DFT results

## FeAs, (001) film, about 9 Å thick, with Sb for the outermost As
r2SCAN results
remark: doubtful
vacuum work function: 4.9 eV

## TaCu₅(110) surface (P4/mmm), film 7.7 angstroms in thickness
r2SCAN+D3(BJ)-ATM+SOC results
density of states N(E) averaged over approximately E_F ± 0.2 eV: 0.590 states/eV per atom

## BaSe2O5 (C2/c), sheet, 1 layer
r2SCAN+rVV10 results
remark: doubtful: it includes the strain energy of another functional's geometry
formation enthalpy: -1.6 eV/atom

## Ag₂GeSTe₂(100) surface (Cmc2₁), film 6.5 angstroms in thickness
HSEsol results
electron affinity χ: 4.1 eV

## LaPt₂Zn₂ (P4/mmm), neutral Pt monovacancy (V_Pt), supercell size: 30 atoms
HSE06 results
density of states N(E) averaged over approximately E_F ± 0.4 eV: 0.406 states/eV per atom

## HfZrN₂O (I4mm)
RPA@r2SCAN results
excess enthalpy over a mechanical mixture of I4/mmm Hf₂N₂O and I4/mmm Zr₂N₂O: 0.343 meV per atom

## Sc10In3Sb3 (P-62m)
PBEsol results
density of states N(E) averaged over approximately E_F ± 0.4 eV: 0.850 states/eV per atom

## Au₄Cu₅Zn(010) surface (C2/m), film 3.9 angstroms in thickness
BLYP results
vacuum work function: 4.5 eV

## Nb₅Ga₃, (101) surface slab, approximately 11 Å thick, with Ta on the outermost Nb sites
PBEsol results
average nearest-neighbor distance: 2.640 Å
vertical height h between the lowest and highest atoms: 9.621 Å
shortest interatomic distance between a substituted site and the remainder of the film: 2.636 Å

## L12 CrCo3 (Pm-3m)
r2SCAN+rVV10 results
remark: doubtful: the cells may be in different spin or electronic states, so their differences needn't come from the stated change
total magnetic moment per atom: 1.1 μB per atom

## W₃MoS₇Te (P3m1)
CAM-B3LYP results
remark: doubtful: the step to a band edge, which was taken from another method's bands, may not hold here
computed largest energy gap near the Fermi level: 3.592 eV
computed E_gap (HOMO-LUMO): 3.592 eV

## stannite-type Cu₂HgGeTe₄(100) surface, film 12.3 angstroms in thickness
LDA results
electron affinity χ: 4.8 eV

## Mg5Pt6Ni (Immm), neutral Ni-on-Mg antisite (site 1 of 3), 36-atom cell
r2SCAN results
spin polarization around the Fermi energy: -37.53 %
net spin magnetic moment per cell: 3.947 Bohr magnetons
maximum local spin moment: 0.954 Bohr magnetons

## WMo₃S₂Te₆ (Cm)
r2SCAN+rVV10 results
a: 28.54 Å
lattice constant b: 3.440 Å
unit-cell edge length c: 5.952 Å

## YAl(001) surface (Cmcm), film 11.0 angstroms in thickness
LDA results
vacuum work function: 3.7 eV

## MgTl₂SiSe₄(100) surface (I4̄2m), film 7.9 angstroms in thickness
HSE06 results
average nearest-neighbor distance: 2.553 Å
slab thickness between the outermost nuclei: 6.657 Å
minimum nearest-neighbour distance: 2.260 Å

## LaRuCoB₂(100) surface (I4̄m2), film 7.5 angstroms in thickness
BEEF-vdW results
density of states N(E) averaged over approximately E_F ± 0.2 eV: 0.547 states/eV per atom

## RuFe₂Al₃(110) surface (P4/mmm), film 4.1 angstroms in thickness
PBEsol+SOC results
vacuum work function: 4.7 eV

## η2-AlCu (C2/m)
r2SCAN+SOC results
density of states N(E) averaged over approximately E_F ± 0.4 eV: 0.198 states/eV per atom

## HfZr₃Co₄Zn₂ (C2)
r2SCAN results
average distance from Hf to its 15 nearest neighbors: 2.978 Å
average distance from Zr to its 15 nearest neighbors: 2.983 Å

## RbKAuSb (Amm2), Sn dopant on a Sb site (Sn_Sb) (10-fold site), substituted fraction x = 1/8
r2SCAN results
net spin magnetic moment per cell: 1 Bohr magnetons
maximum local spin moment: 0.174 Bohr magnetons

## Sr₂Pt₄GaAl₃ (C222), La dopant on a Sr site (La_Sr), substituted fraction x = 1/6
SevenNet-l3i5 (machine-learned potential) results
ΔE_sub: -0.6 eV

## GaAlP₂ (C2), In dopant on a Ga site (In_Ga) (site 3 of 3), substituted fraction x = 1/9
r2SCAN+rVV10 results
ΔE_sub: 0.5 eV

## Ca₄PdO₆ (R3̄c), N dopant on an O site (N_O), substituted fraction x = 1/24
MACE-MPA-0+D3(BJ) (machine-learned potential) results
ΔE_sub: 4.8 eV

## LuAg₄(101) surface (I4/m), film 10.5 angstroms in thickness
PET-OMat-S (machine-learned potential) results
surface energy per unit area: 1.1 J/m2

## YNiZn4 (P-6m2)
PBEsol results
density of states N(E) averaged over approximately E_F ± 0.4 eV: 0.531 states/eV per atom

## WMo₃ReS₁₀ (Cm), two-dimensional (2D) nanosheet, thickness of 2 layers
HSE06+D3(BJ) results
vacuum work function: 4.2 eV

## HfPt₂Cu, (100) surface slab, film thickness ca. 8 Å, Miller indices {110} in the underlying tetragonal lattice, Li substitution at the outermost Cu positions
PBEsol results
density of states N(E) averaged over approximately E_F ± 0.2 eV: 0.749 states/eV per atom

## Cu₄MnTe₄(001) surface (I4̄2m), film 5.9 angstroms in thickness
BEEF-vdW results
density of states N(E) averaged over approximately E_F ± 0.2 eV: 0.607 states/eV per atom
spin polarization around the Fermi energy: 39.03 %
maximum local spin moment: 3.615 Bohr magnetons

## Cs₂Te₃ (Immm), Sb dopant on a Te site (Sb_Te) (4-fold site), substituted fraction x = 1/21
PBEsol results
ΔE_sub: 0.5 eV

## Mn5Fe2Ni3 (Cmmm)
SevenNet-0 (machine-learned potential) results
cell volume per atom: 12 Å³/atom

## Ba₂CoTaO₆ (Fm3̄m), Sn dopant on a Ta site (Sn_Ta), substituted fraction x = 1/4
r2SCAN results
remark: doubtful
ΔE_sub: 6.3 eV